DFT results

O3 Sn1 Ti1(010) slab (P21/m), 5.6 Å thick / PBEsol+U / electron affinity 2.65 eV
2H-SnS2 (P-3m1) / r2SCAN+D3(BJ) / lattice constant a 3.658 Å / lattice constant c 5.945 Å; vs experimental value: a = 3.651, c = 5.904 Å (single crystal, vapor transport, 750-700 C, X-ray diffraction)